Computed values

the reaction AlH(CH3)* → Al(CH3)* + H* on CoAl(110)
functional: non-spin-polarized r²SCAN+rVV10//rev-vdW-DF2
remark: the same calculation in rev-vdW-DF2 missed its lab check; these minima needn't be the lowest
E_a (forward, from the last local minimum before the TS): 0.037 eV
barrier of the reverse reaction from the nearest minimum on the product side of the transition state: 0.130 eV

the reaction SiH2CH3* → CH3* + SiH2* on W(110)
functional: non-spin-polarized r²SCAN+rVV10//rev-vdW-DF2
remark: the same calculation in rev-vdW-DF2 missed its lab check; these minima needn't be the lowest
E_a (forward, from the last local minimum before the TS): 0.315 eV
barrier of the reverse reaction from the nearest minimum on the product side of the transition state: 0.906 eV